Crystal, Space group, Functional, Remark, Effective mass of electrons [mₑ]
LaBiO2Se, "I4mm, #107", PBEsol, -, 0.23
Al4SnSb2Te, "I-42m, #121", r2SCAN, -, 0.39
Zr2GeSnO8, "I-4, #82", r2SCAN, doubtful, 0.68
CsY2TlSe4, P-6m2, MS-B86bl, -, 0.71
Cs2Pb2I2Cl3Br, "Amm2, #38", BEEF-vdW, -, 0.23
Ba2P2O7, "C2/m, #12", PBEsol, -, 0.50
ScBiAs2O8, "Pnc2, #30", PBEsol, doubtful: two programs disagree under PBEsol, 1.29
Cd2MgS2Te, "P3m1, #156", r2SCAN, -, 0.17